According to transition-state theory on rev-vdW-DF2//r2SCAN+rVV10 (no better than guessing on published processes), the initial uptake of WF6 after the inhibitor acetylacetone (enol) (100 Pa; a full layer wherever it stays) on bare TiN(100) versus amorphous SiO2 with 4.1 OH per nm² (precursor at 10 Pa) (remark: this method missed its lab check on sticking probabilities; first steps on ideal surfaces, not a film's selectivity; one patch of a glass that a learned potential made; the limits are for a further step that takes 1 s or no time; the slab has a lower form; this approach missed its lab check on selectivity; uptake on TiN(100) may be too high) has a lower limit of log10 of the uptake rate on TiN(100) over that on SiO2 (550 °C) of -9.1 and a upper limit of log10 of the uptake rate on TiN(100) over that on SiO2 (550 °C) of -7.7.